Simulation summary

gas-phase dissociative ionization e⁻ + LaH(OEt)2 → LaH(OEt) + OEt⁺ (rearranged) + 2 e⁻ by B2GP-PLYP-D3(BJ)//ωB97X-D3(BJ) (remark: not checked against measurements) → thermochemical threshold energy at 0 K 11.08 eV
gas-phase dissociative ionization e⁻ + Te(NHMe)(NEtMe) → Te(NHMe)⁺ + NEtMe + 2 e⁻ by r2SCAN-D4//ωB97X-D3(BJ) (remark: not checked against measurements; a ground state's spin is unsure) → thermochemical threshold energy at 0 K 9.25 eV
the gas-phase dissociative ionization e⁻ + MnCp(CO)2(NH3) → MnCp(CO)(NH3) + CO⁺ + 2 e⁻ by PBE0-D3(BJ)//ωB97X-D3(BJ) (remark: not checked against measurements; the double hybrid and the other functionals disagree; a ground state's spin is unsure) → thermochemical threshold energy at 0 K 15.54 eV
gas-phase dissociative electron attachment e⁻ + SbH(NEtMe)2 → SbH(NEtMe) + NEtMe⁻ by ωB97M-V//ωB97X-D3(BJ) (remark: not checked against measurements) → thermochemical threshold energy at 0 K 1.56 eV
gas-phase dissociative ionization e⁻ + Si(NH2)(NMe2) → Si(NH2) + NMe2⁺ (rearranged) + 2 e⁻ by B2GP-PLYP-D3(BJ)//ωB97X-D3(BJ) (remark: not checked against measurements) → thermochemical threshold energy at 0 K 9.47 eV
gas-phase dissociative ionization e⁻ + Ti(SiH3)(NMe2)3 → Ti(SiH3)(NMe2)2⁺ (rearranged) + NMe2 + 2 e⁻ by B2GP-PLYP-D3(BJ)//ωB97X-D3(BJ) (remark: not checked against measurements; a ground state's spin is unsure) → thermochemical threshold energy at 0 K 9.96 eV
gas-phase dissociative ionization e⁻ + SiH2(NMe2)2 → SiH2(NMe2) + NMe2⁺ (rearranged) + 2 e⁻ by CCSD(T)//ωB97X-D3(BJ) (remark: not checked against measurements) → thermochemical threshold energy at 0 K 9.75 eV
capture of a free electron by vapor-phase Fe(C₆H₆)(C₄H₆) with dissociation to Fe(C₄H₆)⁻ + C₆H₆, ligand: butadiene by PBE0-D3(BJ)//ωB97X-D3(BJ) (remark: not checked against measurements; the double hybrid and the other functionals disagree; a ground state's spin is unsure) → thermochemical threshold energy at 0 K 0.93 eV
gas-phase dissociative ionization e⁻ + Rh(EtCp) → Rh⁺ + EtCp + 2 e⁻ by CCSD(T)//ωB97X-D3(BJ) (remark: not checked against measurements; a large triples correction; an atom's spin-orbit lowering may be too small) → thermochemical threshold energy at 0 K 10.72 eV
the gas-phase ion-pair formation e⁻ + Pt(OH)(dmap) → Pt(dmap)⁺ + OH⁻ + e⁻, dmap: 1-dimethylamino-2-propoxo by B2GP-PLYP-D3(BJ)//ωB97X-D3(BJ) (remark: not checked against measurements) → thermochemical threshold energy at 0 K 8.53 eV
the gas-phase dissociative ionization e⁻ + Co(C2Me2)(CO)2(NO) → Co(C2Me2)(CO)(NO) + CO⁺ + 2 e⁻, C2Me2: 2-butyne by r2SCAN-D4//ωB97X-D3(BJ) (remark: not checked against measurements) → thermochemical threshold energy at 0 K 14.80 eV
gas-phase ion-pair formation e⁻ + Nb(SiMe3)Cl4 → NbCl4⁻ + SiMe3⁺ + e⁻ by r2SCAN-D4//ωB97X-D3(BJ) (remark: not checked against measurements) → thermochemical threshold energy at 0 K 5.41 eV